As measured, CuAlS2 (I-42d) has a refractive index of 2.4 (chalcopyrite). Calculations on chalcopyrite CuAlS2 (space group I-42d) with r2SCAN+D3(BJ) yield a lowest optical phonon at the zone centre (negative if imaginary) of 82.01 cm⁻¹, a mean electronic relative permittivity of 6.018, a long-wavelength refractive index (mean over directions) of 2.453 and a birefringence (extraordinary less ordinary index) of -0.020. Calculations on MnPd5P (space group P4/mmm) (on the lattice of MnNi5P) with r2SCAN yield a lowest optical phonon at the zone centre (negative if imaginary) of 143.0 cm⁻¹.